manganous sulfide (MnS) in R-3m | LDA | electron effective mass m* 0.74 m₀
ordered W$_{0.75}$Mo$_{0.25}$Se$_{2}$ in Imm2, +3% uniaxial strain along [001] | rev-vdW-DF2 (remark: doubtful) | electron effective mass m* 0.81 m₀